DFT results

crystal	space group	system	method	remark	result
Ga₄GeSb₂Te	No. 121	-	perturbation theory (r2SCAN)	-	high-frequency dielectric constant used as input to AMSET 14.8
Ba₃CoC₃N₃	No. 176	-	DFT (r2SCAN)	-	E_form -0.7 eV atom⁻¹
Ti₄ScN₅	No. 12	-	phonons alone in r2SCAN, at 300 K	-	electronic mean free path ℓ at T = 300 K calculated with r²SCAN 4.0 nm
Gd₄O₄Se₃	No. 38	-	hybrid DFT (HSE06)	-	birefringence at 193 nm from the HSE06 band structure 1.420; refractive index n at 193 nm from the HSE06 band structure 2.49
SrY2O4	Pnma	-	r2SCAN with the gap of HSE06, with independent particles	-	largest principal refractive index at 450 nm 1.98
manganese gallate	No. 227	-	harmonic phonons in HSE06 (as a correction to r2SCAN's, with PBEsol+U's Born charges)	-	HSE06-calculated single-axis √⟨u²⟩ of Ga at T = 298 K 0.064 angstrom; gallium phonon band centre (HSE06 hybrid functional) 235 cm-1
Ga₂Rb₃As₂	No. 166	(01-18)-oriented surface	r2SCAN+rVV10	-	surface energy σ 0.2 J/m²
In4SeS5	Pmmn	(021) surface	r2SCAN+rVV10	-	surface energy σ 0.4 J/m²
double perovskite TiZnGd₂O₆	-	-	hybrid DFT (HSE06)	without scattering by spins	lattice thermal conductivity κ_a at 300 K (Boltzmann transport, HSE06 hybrid functional) 3.46 W m-1 K-1; lattice contribution to the thermal conductivity along b at 300 K (Boltzmann transport, HSE06 hybrid functional) 3.08 W m-1 K-1; c-axis κ_l at T = 300 K obtained by solving the BTE at the HSE06 level 3.36 W m-1 K-1; isotopically pure mean κ_L at 300 K (HSE06, BTE) 3.37 W m-1 K-1; lattice contribution to the thermal conductivity at 300 K, maximum over all directions (Boltzmann transport, HSE06) 3.62 W m-1 K-1
ZnCd₂Te₂Se	No. 36	-	Boltzmann equation in the hybrid HSE06	-	wave-like tunneling fraction of κ_L at 300 K from the Boltzmann transport equation with HSE06 2.37 %; max/min LTC anisotropy at 300 K (DFT-HSE06 + BTE) 1.13; lowest directional lattice thermal conductivity at 300 K from the Boltzmann transport equation with HSE06 3.97 W m-1 K-1; average phonon linewidth-to-frequency ratio at 300 K from the Boltzmann transport equation with HSE06 1.61 %; average lattice thermal conductivity at 300 K (HSE06) 4.21 W m-1 K-1
Ag₂SrSiS₄	No. 121	-	DFT (r2SCAN)	-	E_form -1.0 eV atom⁻¹
CrLaSe₃	No. 62	(001)-oriented surface	r2SCAN+rVV10	-	surface energy σ 0.9 J/m²